{"formula": "α-Al2O3", "sg": "R-3c", "case": "Ge on Al's site next to Mg on Al's site, in its lowest form at each charge", "xc": "DD-r²SCAN", "remark": "not checked against measurements", "V_rel (q = 0) [Å³]": 4.9, "dE_f/dε for biaxial strain in the (001) plane, tension positive, q = 0 [meV/%]": -143, "∂E_form/∂ε for [100] uniaxial loading with free lateral relaxation, tensile strain positive, charge 0 [meV/%]": -51}
{"formula": "monoclinic HfO2", "sg": "P21/c, no. 14", "case": "nearest-neighbor Y_Hf–C_O pair, lowest-energy configuration for each charge state", "xc": "r2SCAN meta-GGA", "remark": "not checked against measurements", "ΔV_rel (q = +3, EF = EV) [Å³]": 6.7, "relaxation volume (charge state +3, electron reservoir at the CBM) [Å³]": 9.3, "dE_f/dε_∥ ((001) biaxial strain, tension positive, charge state +3, EF = E_VBM) [meV/%]": -225, "dE^f/dε under [100] uniaxial tension, charge state +3, EF = EV [meV/%]": 0}